First-principles data

1. tetragonal STO (I4/mcm, tetragonal), Ag_Ti, charge -2, spin 1/2, about Ci symmetry, nucleus: Ag with 6 O at 2.07 to 2.24 Å, part of the defect and with the most spin: r2SCAN on HSE06 geometries (remark: some of the distortion may be the host's own) Voronoi atomic spin population ρ 0.496 electrons